r²SCAN+rVV10 run on GeSe2 (amorphous), reaction Se-Se + H2 → Se-H + H-Se of one molecule with one Se-Se bond, at one 2.41 Å bond picked for a low transition state, with the attacked Se bonded to 1 Ge and 1 Se, and the leaving Se to 1 Se and 1 Ge at an angle of 96° to the bond, at the transition state (remark: a learned potential made the glass) finished: attacked-Se Bader charge = -0.46 e, Bader charge of the leaving selenium = -0.29 e, partial charge (Bader) on the attacking H of the molecule = 0.08 e, partial charge (Bader) on the transferred H = -0.09 e
r²SCAN+rVV10 run on As2Se3 (amorphous), reaction Se-Se + H2O → Se-OH + H-Se of one molecule with one Se-Se bond, at one 2.46 Å bond picked for a low transition state, with the attacked Se bonded to 1 As and 1 Se, and the leaving Se to 1 As and 1 Se at an angle of 80° to the bond, at the transition state (remark: a learned potential made the glass) finished: attacked-Se Bader charge = 0.12 e, Bader charge of the leaving selenium = -0.25 e, net Bader charge on the reacting molecule's O = -1.10 e, partial charge (Bader) on the transferred H = 0.17 e